Computed values

* Na3LaP2 in P-3m1: r²SCAN shifted to the HSE06 gap refractive index at long wavelengths 2.85, electronic permittivity 8.15, refractive index at 589 nm 3.71, birefringence at long wavelengths 0.138, birefringence at 589 nm 0.230, onset of direct absorption at 1 per μm 2.18 eV
* AgSn2(PO4)3 in R-3: r²SCAN shifted to the HSE06 gap refractive index at long wavelengths 1.66, electronic permittivity 2.74, refractive index at 589 nm 1.67, birefringence at long wavelengths 0.017, birefringence at 589 nm 0.017, Abbe number 65
* Pb2HIO6 in P1: r²SCAN shifted to the HSE06 gap refractive index at long wavelengths 2.06, electronic permittivity 4.26, refractive index at 589 nm 2.12, birefringence at long wavelengths 0.045, birefringence at 589 nm 0.047, Abbe number 27
* Tl2Cu3(SeO3)6 in P-1: r²SCAN shifted to the HSE06 gap refractive index at long wavelengths 1.95, electronic permittivity 3.78, refractive index at 589 nm 2.00, birefringence at long wavelengths 0.146, birefringence at 589 nm 0.177, Abbe number 21
* C20H11F2NO2 in P-1: r²SCAN+rVV10 shifted to the HSE06 gap refractive index at long wavelengths 1.91, electronic permittivity 3.67, refractive index at 589 nm 2.04, birefringence at long wavelengths 0.670, birefringence at 589 nm 0.833, Abbe number 6.7
* YWN3 in Cmcm: r²SCAN shifted to the HSE06 gap refractive index at long wavelengths 2.70, electronic permittivity 7.30, refractive index at 589 nm 2.89, birefringence at long wavelengths 0.213, birefringence at 589 nm 0.294, onset of direct absorption at 1 per μm 2.74 eV
* Ba2ZnZrS5 in Cmc21: r²SCAN+rVV10 shifted to the HSE06 gap refractive index at long wavelengths 2.44, electronic permittivity 5.98, refractive index at 589 nm 2.64, birefringence at long wavelengths 0.147, birefringence at 589 nm 0.222, onset of direct absorption at 1 per μm 2.23 eV
* Co2PaO4 in Imma: r²SCAN+U shifted to the HSE06 gap refractive index at long wavelengths 2.65, electronic permittivity 7.05, refractive index at 589 nm 2.43, birefringence at long wavelengths 0.131, birefringence at 589 nm 0.568, onset of direct absorption at 1 per μm 1.57 eV
* CuAlAt4 in I-4: r²SCAN+rVV10 shifted to the HSE06 gap refractive index at long wavelengths 2.29, electronic permittivity 5.22, refractive index at 589 nm 2.43, birefringence at long wavelengths 0.018, birefringence at 589 nm 0.036, onset of direct absorption at 1 per μm 2.65 eV
* Na3MnH8 in I-42m: r²SCAN shifted to the HSE06 gap refractive index at long wavelengths 1.81, electronic permittivity 3.28, refractive index at 589 nm 1.85, birefringence at long wavelengths 0.016, birefringence at 589 nm 0.012, Abbe number 31
* VS3 in P21/m: r²SCAN+rVV10 shifted to the HSE06 gap refractive index at long wavelengths 3.05, electronic permittivity 9.30, refractive index at 589 nm 3.62, birefringence at long wavelengths 0.381, birefringence at 589 nm 0.672, onset of direct absorption at 1 per μm 2.04 eV
* C20H40CuN6O8 in P-1: r²SCAN+rVV10 shifted to the HSE06 gap refractive index at long wavelengths 1.61, electronic permittivity 2.59, refractive index at 589 nm 1.63, birefringence at long wavelengths 0.154, birefringence at 589 nm 0.163, Abbe number 53
* Rb3I2Cl in P-3m1: r²SCAN shifted to the HSE06 gap + SOC refractive index at long wavelengths 1.66, electronic permittivity 2.77, refractive index at 589 nm 1.70, birefringence at long wavelengths 0.007, birefringence at 589 nm 0.008, Abbe number 30
* GdO2 in C2/m: r²SCAN shifted to the HSE06 gap refractive index at long wavelengths 1.98, electronic permittivity 3.90, refractive index at 589 nm 2.01, birefringence at long wavelengths 0.118, birefringence at 589 nm 0.127, Abbe number 45
* Na2AgF4 in P21/c: r²SCAN shifted to the HSE06 gap refractive index at long wavelengths 1.53, electronic permittivity 2.35, refractive index at 589 nm 1.56, birefringence at long wavelengths 0.131, birefringence at 589 nm 0.155, Abbe number 24
* C8H11Cl3CuN4O3 in P-1: r²SCAN+rVV10 shifted to the HSE06 gap refractive index at long wavelengths 1.75, electronic permittivity 3.06, refractive index at 589 nm 1.79, birefringence at long wavelengths 0.197, birefringence at 589 nm 0.205, Abbe number 24
* Sr5N2S2 in C2/m: r²SCAN+rVV10 shifted to the HSE06 gap refractive index at long wavelengths 2.24, electronic permittivity 5.03, refractive index at 589 nm 2.56, birefringence at long wavelengths 0.101, birefringence at 589 nm 0.222, onset of direct absorption at 1 per μm 2.10 eV
* FeTe2O5 in Pna21: r²SCAN+U shifted to the HSE06 gap refractive index at long wavelengths 2.14, electronic permittivity 4.59, refractive index at 589 nm 2.25, birefringence at long wavelengths 0.030, birefringence at 589 nm 0.029, onset of direct absorption at 1 per μm 2.42 eV
* Ba4BiAsBr2 in P2/m: r²SCAN+rVV10 shifted to the HSE06 gap refractive index at long wavelengths 2.51, electronic permittivity 6.32, refractive index at 589 nm 2.85, birefringence at long wavelengths 0.050, birefringence at 589 nm 0.291, onset of direct absorption at 1 per μm 1.39 eV
* VCoSi in F-43m: r²SCAN shifted to the HSE06 gap refractive index at long wavelengths 4.55, electronic permittivity 20.7, refractive index at 589 nm 6.62, onset of direct absorption at 1 per μm 2.01 eV, computed onset above band gap 0.48 eV, onset of direct absorption at 10 per μm 2.17 eV
* Ag4Hg3Sn2Se9 in P1: r²SCAN+rVV10 shifted to the HSE06 gap refractive index at long wavelengths 2.97, electronic permittivity 8.81, refractive index at 589 nm 3.36, birefringence at long wavelengths 0.206, birefringence at 589 nm 0.315, onset of direct absorption at 1 per μm 1.08 eV
* Ba4AsPCl2 in P2/m: r²SCAN+rVV10 shifted to the HSE06 gap refractive index at long wavelengths 2.35, electronic permittivity 5.52, refractive index at 589 nm 2.69, birefringence at long wavelengths 0.015, birefringence at 589 nm 0.017, onset of direct absorption at 1 per μm 1.76 eV
* C10H26IKN2O6 in P-1: r²SCAN+rVV10 shifted to the HSE06 gap refractive index at long wavelengths 1.62, electronic permittivity 2.62, refractive index at 589 nm 1.64, birefringence at long wavelengths 0.085, birefringence at 589 nm 0.090, Abbe number 46
* ZnSb2F12 (zinc hexafluoroantimonate) in P-1: r²SCAN+rVV10 shifted to the HSE06 gap refractive index at long wavelengths 1.49, electronic permittivity 2.23, refractive index at 589 nm 1.50, birefringence at long wavelengths 0.005, birefringence at 589 nm 0.005, Abbe number 75
* CsK2Au3Bi2 in R-3m: r²SCAN+rVV10 shifted to the HSE06 gap refractive index at long wavelengths 3.34, electronic permittivity 11.2, refractive index at 589 nm 4.33, birefringence at long wavelengths 0.200, birefringence at 589 nm 0.422, onset of direct absorption at 1 per μm 1.41 eV
* HgCd2Cl6 in C2/m: r²SCAN+rVV10 shifted to the HSE06 gap refractive index at long wavelengths 1.91, electronic permittivity 3.65, refractive index at 589 nm 1.95, birefringence at long wavelengths 0.047, birefringence at 589 nm 0.049, Abbe number 29
* InAt in Cmcm: r²SCAN+rVV10 shifted to the HSE06 gap refractive index at long wavelengths 3.33, electronic permittivity 11.1, refractive index at 589 nm 4.50, birefringence at long wavelengths 0.249, birefringence at 589 nm 0.512, onset of direct absorption at 1 per μm 1.15 eV
* Li3ErY2Se6 in C2/m: r²SCAN shifted to the HSE06 gap refractive index at long wavelengths 2.45, electronic permittivity 6.01, refractive index at 589 nm 2.61, birefringence at long wavelengths 0.100, birefringence at 589 nm 0.137, onset of direct absorption at 1 per μm 3.58 eV
* AcH3F6 in R3m: r²SCAN shifted to the HSE06 gap refractive index at long wavelengths 1.39, electronic permittivity 1.94, refractive index at 589 nm 1.40, birefringence at long wavelengths 0.009, birefringence at 589 nm 0.009, Abbe number 110
* Rb2Li2NpSe4 in C2/m: r²SCAN+rVV10 shifted to the HSE06 gap refractive index at long wavelengths 2.20, electronic permittivity 4.84, refractive index at 589 nm 2.36, birefringence at long wavelengths 0.125, birefringence at 589 nm 0.193, onset of direct absorption at 1 per μm 2.44 eV
* Ni2Mn3Nb(PO4)6 in P1: r²SCAN+U shifted to the HSE06 gap refractive index at long wavelengths 1.82, electronic permittivity 3.31, refractive index at 589 nm 1.88, birefringence at long wavelengths 0.065, birefringence at 589 nm 0.077, onset of direct absorption at 1 per μm 2.83 eV
* double perovskite Sr2ErMoO6: r²SCAN+U shifted to the HSE06 gap refractive index at long wavelengths 2.19, electronic permittivity 4.80, refractive index at 589 nm 1.69, birefringence at long wavelengths 0.038, birefringence at 589 nm 0.539, onset of direct absorption at 1 per μm 1.78 eV